DFT-r2SCAN gives tetragonal BaMgAsH [#129] a formation energy of -1.0 eV/atom.
DFT-r2SCAN gives tetragonal Pd3Pt2GaI2 [#119] a formation energy of -0.3 eV/atom.
DFT-r2SCAN predicts that monoclinic Cs4Hg3ZnIn2Al2Te12 [#5] has a formation energy of -0.7 eV/atom.
DFT-HSE06 gives cubic LiMgCuSn [#216] a formation energy of -0.3 eV/atom.
In the lab, BeB2 (phase not stated) shows a formation enthalpy of -15.5 kcal/mol (298 K). DFT-r2SCAN gives BeB2 [P6/mmm] a formation energy of 0.1 eV/atom.
DFT-r2SCAN gives rhombohedral Mg2ZnN2 [#166] a formation energy of -0.7 eV/atom.
HSE06+D3 gives hexagonal beryllium telluride (BeTe) [#194] a formation energy of 0.0 eV/atom.
r2SCAN+U predicts that TiOSe [P213] has a formation energy of -2.0 eV/atom.
DFT-HSE06 gives orthorhombic RaTaNbSe4 [#57] a formation energy of -1.3 eV/atom.
Experiment gives ZrCl2 (phase not stated) a formation enthalpy of -502 kJ/mol (298.15 K). r2SCAN+D4 gives hexagonal zirconium(II) chloride (ZrCl2) [#194] a formation energy of -2.0 eV/atom.
DFT-PBEsol predicts that hexagonal Ti5PS4 [#187] has a formation energy of -1.5 eV/atom.
DFT-PBEsol predicts that monoclinic Li3NiIr5Zn [#8] has a formation energy of -0.1 eV/atom.
DFT-r2SCAN gives D019 Co3Pt [P63/mmc] a formation energy of -0.1 eV/atom.
DFT-PBEsol predicts that monoclinic Zn2HfSnN4 [#7] has a formation energy of -0.5 eV/atom.
r2SCAN+rVV10 gives tetragonal LiCa2SbO [#123] a formation energy of -1.9 eV/atom.
PBE0 gives tetragonal SrAcGaTiO6 [#129] a formation energy of -3.1 eV/atom.
DFT-r2SCAN predicts that rhombohedral CaHgO2 [#166] has a formation energy of -1.9 eV/atom.
DFT-PBEsol predicts that rhombohedral Na2NiBeGa4As3 [#160] has a formation energy of -0.4 eV/atom.
DFT-PBEsol predicts that orthorhombic HfTi2Nb3 [#65] has a formation energy of 0.1 eV/atom.
DFT-r2SCAN gives orthorhombic tetraindium triselenide (In4Se3) [#62] a formation energy of -0.5 eV/atom.
Experiment gives MnSeO3 (amorphous) a formation enthalpy of -165.9 kcal/mol (298 K, solution calorimetry). r2SCAN+U gives orthorhombic manganese(II) selenite (MnSeO3) [#62] a formation energy of -1.4 eV/atom.
DFT-r2SCAN predicts that Nd2Zn6SnGe2 [Amm2] has a formation energy of -0.4 eV/atom.
DFT-r2SCAN predicts that tetragonal Ta2Mo3N2 [#139] has a formation energy of -0.7 eV/atom.
DFT-r2SCAN predicts that orthorhombic Li5Si2B12 [#63] (NSP calculation) has a formation energy of -0.2 eV/atom.